Computed values

* CuInSi2O6 (space group R3, no. 146): MACE-MPA-0 (machine-learned potential) isotropic shear modulus μ (Hill approximation) 68.52 GPa, aggregate Young's modulus Y (VRH) 180.6 GPa, single-crystal elastic constant C11 358.8 GPa, single-crystal elastic constant C12 140.4 GPa, single-crystal elastic constant C13 83.27 GPa, single-crystal elastic constant C33 220.4 GPa
* NbMoN2 (space group P-6m2): PBEsol single-crystal elastic constant C13 214.9 GPa, single-crystal elastic constant C33 759.9 GPa, single-crystal elastic constant C44 171.2 GPa, Voigt-Reuss-Hill Poisson ratio ν_VRH 0.263, polycrystalline P-wave velocity 8.439 km/s, S-wave velocity of the polycrystalline material 4.788 km/s
* Nb (space group Im-3m): BEEF-vdW density of states within about 0.2 eV of the Fermi energy 1.603 states/eV per atom, mean Fermi velocity ⟨vF⟩ 5.352 10⁵ m/s
* Mn4NiIn5 (space group P4/mmm, no. 123): r2SCAN volume per atom 17.9 Å^3/atom